First-principles data

With DFT (r2SCAN), we obtain for A15 tantalum metal a 400–700 nm absorption cross section per volume of a sphere in water in the small-particle limit of 13 μm²/μm³ and a 700–1350 nm absorption cross section per volume of a sphere in water in the small-particle limit of 3.6 μm²/μm³.
With DFT (r2SCAN), we obtain for SrZrPd2 (#123) a 400–700 nm absorption cross section per volume of a sphere in water in the small-particle limit of 27 μm²/μm³ and a 700–1350 nm absorption cross section per volume of a sphere in water in the small-particle limit of 5.6 μm²/μm³.
With DFT (r2SCAN), we obtain for SrZn2Ge2 (#139) a 400–700 nm absorption cross section per volume of a sphere in water in the small-particle limit of 10 μm²/μm³ and a 700–1350 nm absorption cross section per volume of a sphere in water in the small-particle limit of 4.3 μm²/μm³.
Calculations on NiRhPt2 (Cmmm) with DFT (r2SCAN) yield a 400–700 nm absorption cross section per volume of a sphere in water in the small-particle limit of 11 μm²/μm³ and a 700–1350 nm absorption cross section per volume of a sphere in water in the small-particle limit of 2.3 μm²/μm³.
Calculations on MgRh2Ge2 (#11) with DFT (r2SCAN) yield a 400–700 nm absorption cross section per volume of a sphere in water in the small-particle limit of 14 μm²/μm³ and a 700–1350 nm absorption cross section per volume of a sphere in water in the small-particle limit of 7.0 μm²/μm³.
Calculations on Sc3Cu2In (P4/mmm) with DFT (r2SCAN) yield a 400–700 nm absorption cross section per volume of a sphere in water in the small-particle limit of 19 μm²/μm³ and a 700–1350 nm absorption cross section per volume of a sphere in water in the small-particle limit of 9.0 μm²/μm³.
With DFT (r2SCAN), we obtain for CaTaVIr2 (I-4m2) a 400–700 nm absorption cross section per volume of a sphere in water in the small-particle limit of 15 μm²/μm³ and a 700–1350 nm absorption cross section per volume of a sphere in water in the small-particle limit of 6.8 μm²/μm³.
Calculations on Sc5Pd6Zn (#71) with DFT (r2SCAN) yield a 400–700 nm absorption cross section per volume of a sphere in water in the small-particle limit of 30 μm²/μm³ and a 700–1350 nm absorption cross section per volume of a sphere in water in the small-particle limit of 5.3 μm²/μm³.
With DFT (r2SCAN), we obtain for Ti2Pd8Zn (#12) a 400–700 nm absorption cross section per volume of a sphere in water in the small-particle limit of 10 μm²/μm³ and a 700–1350 nm absorption cross section per volume of a sphere in water in the small-particle limit of 4.0 μm²/μm³.
With r2SCAN+rVV10, we obtain for LaSnSb (#63) a 400–700 nm absorption cross section per volume of a sphere in water in the small-particle limit of 17 μm²/μm³ and a 700–1350 nm absorption cross section per volume of a sphere in water in the small-particle limit of 5.3 μm²/μm³.
Calculations on SrPt3Ag2 (#191) with DFT (r2SCAN) yield a 400–700 nm absorption cross section per volume of a sphere in water in the small-particle limit of 18 μm²/μm³ and a 700–1350 nm absorption cross section per volume of a sphere in water in the small-particle limit of 3.8 μm²/μm³.
With r2SCAN+rVV10, we obtain for SrScAs (P4/nmm) a 400–700 nm absorption cross section per volume of a sphere in water in the small-particle limit of 13 μm²/μm³ and a 700–1350 nm absorption cross section per volume of a sphere in water in the small-particle limit of 12 μm²/μm³.
Calculations on PaCoP (P-3m1) with DFT (r2SCAN) yield a 400–700 nm absorption cross section per volume of a sphere in water in the small-particle limit of 13 μm²/μm³ and a 700–1350 nm absorption cross section per volume of a sphere in water in the small-particle limit of 4.1 μm²/μm³.
Calculations on CaLaNi4Ge4 (#123) with DFT (r2SCAN) yield a 400–700 nm absorption cross section per volume of a sphere in water in the small-particle limit of 20 μm²/μm³ and a 700–1350 nm absorption cross section per volume of a sphere in water in the small-particle limit of 10 μm²/μm³.
With DFT (r2SCAN), we obtain for CuAuSb4 (#14) a 400–700 nm absorption cross section per volume of a sphere in water in the small-particle limit of 9.6 μm²/μm³ and a 700–1350 nm absorption cross section per volume of a sphere in water in the small-particle limit of 3.1 μm²/μm³.
Calculations on VCr3 (#225) with DFT (r2SCAN) yield a 400–700 nm absorption cross section per volume of a sphere in water in the small-particle limit of 6.9 μm²/μm³ and a 700–1350 nm absorption cross section per volume of a sphere in water in the small-particle limit of 5.5 μm²/μm³.